{"formula": "Li6OsN4", "sg": "P42/nmc", "xc": "DFT (r2SCAN)", "bulk-to-shear modulus ratio": 1.33, "longitudinal elastic wave velocity (v_l) [km s⁻¹]": 6.28, "S-wave velocity V_S [km s⁻¹]": 3.85, "mean sound velocity v_m [km s⁻¹]": 4.25, "Debye temperature [K]": 593, "glass limit of κ_lat [W/mK]": 1.7}
{"formula": "cubic double perovskite TaScSr2O6", "xc": "DFT (r2SCAN)", "bulk-to-shear modulus ratio": 1.62, "longitudinal elastic wave velocity (v_l) [km s⁻¹]": 7.03, "S-wave velocity V_S [km s⁻¹]": 4.09, "mean sound velocity v_m [km s⁻¹]": 4.54, "Debye temperature [K]": 571, "glass limit of κ_lat [W/mK]": 1.5}